DFT results

According to LDA on r²SCAN+rVV10 geometries, a free-standing (101) film of 6 cation layers cut from tetragonal (P42/nmc) HfO2 (indexed on a 3.6 × 3.6 × 5.2 Å cell, bare, doped with 2 In for Hf and 1 O vacancy per 45 Å² cell, dopants in the second cation layer) (remark: not checked against measurements; the doped film is only metastable) has a solution energy (taking up bixbyite In2O3 and giving off monoclinic HfO2) of 0.224 eV per In and an E_vac offset change vs. undoped film (dopant-side face − far face) of -0.83 eV.